ZrNb3Se8 (space group R-3m), +2.4% biaxial strain in the (0001) plane by DFT-HSE06 => density of states within about 0.4 eV of the Fermi energy 0.402 states/eV per atom
Ta5C3P2 (space group R-3m), -1.5% uniaxial strain along [0001] by DFT-HSE06 => density of states within about 0.2 eV of the Fermi energy 0.211 states/eV per atom
cubic RhYbLiSb (space group F-43m) by SevenNet-0 (machine-learned potential) => mean atomic volume 18.1 A^3/atom
tetragonal ZrS (space group P4/nmm), +1% uniaxial strain along [100] by DFT-r2SCAN => density of states within about 0.2 eV of the Fermi energy 0.648 states/eV per atom, average vF 4.757 10⁵ m/s, energy difference ΔE with respect to the unstrained lattice 0.464 meV/atom, uniaxial stress σ (positive in tension) 0.878 GPa
tetragonal OsCoCa2O6 (space group I4/m) by BEEF-vdW => calculated energy gap 0.00 eV
BaGe3Te4 (space group Pm), +1.5% biaxial strain in the (100) plane, other dimensions held by DFT-r2SCAN => electron effective mass m* 0.33 m_0
hexagonal YBr3 (space group P63/m) by DFT-PBEsol (remark: doubtful: the cell is unstable against strain in DFT) => stiffness matrix element C11 0.14 GPa, stiffness matrix element C12 22.16 GPa, stiffness matrix element C13 26.59 GPa, stiffness matrix element C33 76.53 GPa, stiffness matrix element C44 25.26 GPa
tetragonal Rb2GeBr2I2 (space group I4/mmm) by AM05 => electron effective mass m* 0.18 m_0